First-principles data

| compound | symmetry | theory | total magnetic moment per atom [μB/atom] |
|---|---|---|---|
| YbSiAs₂ | I4̄2d | DFT (r2SCAN) | 0.00 |